DFT results

When the gas-phase reaction Al(CH3CH(CH3)O)(CH3)2 → Al(CH3CHO)(CH3)2 + CH3 is calculated with ωB97M-V//PBE0-D3(BJ) (remark: not checked against measurements), the enthalpy of reaction at 298 K is 356.4 kJ mol⁻¹. We ran ωB97M-V//PBE0-D3(BJ) on the gas-phase reaction SbH2(SMe) → SbH + MeSH (remark: not checked against measurements) and found that its enthalpy of reaction at 298 K is 128.8 kJ mol⁻¹, its G(products) − G(reactants) at 298 K and 1 bar is 87 kJ mol⁻¹, its G(products) − G(reactants) at 500 K and 1 bar is 58 kJ mol⁻¹ and its G(products) − G(reactants) at 700 K and 1 bar is 30 kJ mol⁻¹.